Simulation summary

formula; case; method; remark; shortest interfacial Pd-Cu bond, adsorbate Pd to substrate Cu [Å]; shortest interfacial C-Cu bond, adsorbate C to substrate Cu [Å]; largest change in Pd–C bond distance upon adsorption [Å]; largest change in d(C–C) from the free to the adsorbed molecule [Å]; largest change in C–H bond distance upon adsorption [Å]
(allyl)(cyclopentadienyl)palladium adsorbed on bare Cu(111); coverage 1.14 per nm², intact; r²SCAN+rVV10; partly dissociated, with a bond stretched by over 18%; 2.45; 2.09; 2.590; 0.040; 0.012